Computed values

full matrix elements in PBEsol, on HSE06's bands predicts that NaSmSe2 [#166] has a mobility of electrons from a full-matrix-element calculation of 50 cm² V⁻¹ s⁻¹ and a full-matrix-element hole mobility of 15 cm² V⁻¹ s⁻¹.